DFT results

transition-state theory on r²SCAN+rVV10 predicts that the reaction Hf(NMe2)4 → C8H23HfN4* + H* (by C-H scission; Hf(NMe2)4 = tetrakis(dimethylamido)hafnium) at a full inhibitor layer of 1,3-diisopropylimidazol-2-ylidene (bound by IiPr → IiPr*; 1.3 per nm²) on bare Cu(111) (1.48 nm² cell, gas at 10 Pa) (remark: not checked against measurements; assumes that the H is carried off; with estimated vibrations) has a log10 of the net rate per site in s⁻¹, ignoring competing reactions (150 °C) of -11.9, a log10 of the net rate per site in s⁻¹, ignoring competing reactions (250 °C) of -10.7 and a log10 of the net rate per site in s⁻¹, ignoring competing reactions (350 °C) of -9.8.
transition-state theory on r²SCAN+rVV10 predicts that the reaction Si-H* + RuO4 → Si-(RuO4·H)* on NH$_{2}$/H-terminated Si(100)-(2×1) (one of each per dimer, all NH$_{2}$ on the same side of the dimer row) (1.18 nm² surface unit cell, gas-phase pressure of 10 Pa) (remark: this method missed its lab check on sticking probabilities; a lower path may exist; a lower, reacted state exists; an electron probably moves on adsorption) has a log10 of the net rate per site in s⁻¹, ignoring competing reactions (150 °C) of 4.3, a log10 of the net rate per site in s⁻¹, ignoring competing reactions (250 °C) of 4.3, a log10 of the net rate per site in s⁻¹, ignoring competing reactions (350 °C) of 4.2 and a log10 of the net rate per site in s⁻¹, ignoring competing reactions (450 °C) of 4.1.
transition-state theory on ωB97M-V//r²SCAN+rVV10 gives the reaction O-H* + Hf(OiPr)4 → O-Hf(OiPr)3* + iPrOH (Hf(OiPr)4 = tetraisopropoxohafnium) at a full inhibitor layer of bis(dimethylamino)dimethylsilane (bound by SiMe2(NMe2)2 + H* → SiC4H12N* + C2H7N; 1.7 per nm²), less one molecule per cell, on a-HfO$_{2}$ with a surface OH coverage of 6.7 per nm² (1.19 nm² surface unit cell, gas-phase pressure of 10 Pa) (remark: not checked against measurements; crowded by its periodic images; one patch of a glass that a learned potential made; with estimated vibrations) a log10 of the net rate per site in s⁻¹, ignoring competing reactions (150 °C) of 4.1, a log10 of the net rate per site in s⁻¹, ignoring competing reactions (250 °C) of 4.1 and a log10 of the net rate per site in s⁻¹, ignoring competing reactions (350 °C) of 4.0.
transition-state theory on r²SCAN+rVV10 gives the reaction C8H10N* + H2 → PhNMe2 + H* at a full inhibitor layer of N,N-dimethylaniline (bound by PhNMe2 → C8H10N* + ½ H2; 2.2 per nm²) on bare TiN(100) (1.78 nm² cell, gas at 10 Pa) (remark: this method missed its lab check on layers' densities and losses) a log10 of the net rate per site in s⁻¹, ignoring competing reactions (150 °C) of -6.7, a log10 of the net rate per site in s⁻¹, ignoring competing reactions (250 °C) of -4.0, a log10 of the net rate per site in s⁻¹, ignoring competing reactions (350 °C) of -2.8 and a log10 of the net rate per site in s⁻¹, ignoring competing reactions (450 °C) of -2.1.
transition-state theory on r²SCAN+rVV10 predicts that the reaction [C5H4N]* + MoO2Cl2 → Cl* + [C5H4N]MoO2Cl* at a full inhibitor layer of pyridine (bound by pyridine → C5H4N* + ½ H2; 4.2 per nm²) on bare platinum(111) (1.67 nm² surface unit cell, gas-phase pressure of 10 Pa) (remark: not checked against measurements; an unconfirmed saddle; the adsorbed precursor is ionized, so this holds only at about one per cell; the product can fall back, so it assumes a further step that takes 1 s; with estimated vibrations) has a log10 of the net rate per site in s⁻¹, ignoring competing reactions (250 °C) of -17.1, a log10 of the net rate per site in s⁻¹, ignoring competing reactions (400 °C) of -16.2 and a log10 of the net rate per site in s⁻¹, ignoring competing reactions (550 °C) of -15.6.
transition-state theory on HSE06-D3(BJ)//r²SCAN+rVV10 gives the reaction Ru(tmm)(CO)3 → Ru(tmm)(CO)2* + CO (Ru(tmm)(CO)3 = tricarbonyl(trimethylenemethane)ruthenium) at a full inhibitor layer of 3-hexyne (bound by hexyne + H* → C6H11*; 2.7 per nm²) on W native oxide, modeled as a-WO$_{3}$ with 4.1 OH/nm² (1.46 nm² surface unit cell, gas-phase pressure of 10 Pa) (remark: not checked against measurements; from a constrained structure, not a true saddle; one patch of a glass that a learned potential made; with estimated vibrations) a log10 of the net rate per site in s⁻¹, ignoring competing reactions (150 °C) of -22.9, a log10 of the net rate per site in s⁻¹, ignoring competing reactions (250 °C) of -18.6 and a log10 of the net rate per site in s⁻¹, ignoring competing reactions (350 °C) of -15.7.
transition-state theory on rev-vdW-DF2//r²SCAN+rVV10 predicts that the reaction HfCl4 → HfCl3* + Cl* on Ge(100)-(2×1), with one H on each dimer atom (1.28 nm² cell, gas at 10 Pa) (remark: this method missed its lab check on sticking probabilities; the product can fall back, so it assumes a further step that takes 1 s; with estimated vibrations) has a log10 of the net rate per site in s⁻¹, ignoring competing reactions (150 °C) of -21.8, a log10 of the net rate per site in s⁻¹, ignoring competing reactions (250 °C) of -20.2, a log10 of the net rate per site in s⁻¹, ignoring competing reactions (350 °C) of -19.1 and a log10 of the net rate per site in s⁻¹, ignoring competing reactions (450 °C) of -18.3.
transition-state theory on r²SCAN+rVV10 predicts that the reaction Hf(MeCp)2Me2 → C14H19Hf* + H* (by C-H scission; Hf(MeCp)2Me2 = dimethylbis(methylcyclopentadienyl)hafnium) at a full inhibitor layer of butanethiol (bound by BuSH → C4H9S* + ½ H2; 6.1 per nm²) on bare tungsten(110) (1.48 nm² surface unit cell, gas-phase pressure of 10 Pa) (remark: not checked against measurements; from a constrained structure, not a true saddle; the final products' energy is unknown; the inhibitors move aside, over an unknown barrier; with estimated vibrations) has a log10 of the net rate per site in s⁻¹, ignoring competing reactions (150 °C) of -76.2, a log10 of the net rate per site in s⁻¹, ignoring competing reactions (250 °C) of -62.3 and a log10 of the net rate per site in s⁻¹, ignoring competing reactions (350 °C) of -52.8.